Calculated properties

compound, case, theory, remark, result
OH-terminated α-cristobalite SiO2(101) bearing 4.9 single Si–OH groups per square nanometer, "C atom (in C8H19N2OW; bonded to N and 3 C; one of 2 alike) of the adsorbed product of the step O-W(NtBu)2(NMe2)* + H2O → O-W(NtBu)2(OH)* + HNMe2 (earlier: W(NtBu)2(NMe2)2 binds at O-H and loses NMe2 as HNMe2), coverage 0.61 per nm²", r2SCAN ΔSCF on r2SCAN+rVV10 geometries, "its lab check passed, but had no case like this; the product may have lower forms", "C 1s binding energy (referenced to the vacuum level of the adsorbate-free surface, calibrated to one measured line) 291.15 eV"
"O-precovered Ru(0001) (0.25 ML, hcp sites, 2×2)", "C atom (bonded to 3 H and C; one of 2 alike) of intact adsorbed tricarbonyl(2,3-dimethylbutadiene)ruthenium, coverage 0.99 per nm²", r2SCAN ΔSCF on r2SCAN+rVV10 geometries, "its lab check passed, but had no case like this; at best metastable, as a reacted form is lower; the hole is probably overscreened in this small cell", "EB(C 1s) (EF = 0, calibrated to one experimental line) 284.92 eV"